{"compound": "NbS", "space_group": "P-6m2", "system": "+1% biaxial strain in the (10-10) plane", "method": "MS-B86bl", "density of states within about 0.2 eV of the Fermi energy [states/eV per atom]": 0.626, "average vF [10⁵ m/s]": 5.804, "energy difference ΔE with respect to the unstrained lattice [meV atom⁻¹]": 3.077, "average in-plane normal stress (+ tensile, − compressive) [GPa]": 3.469}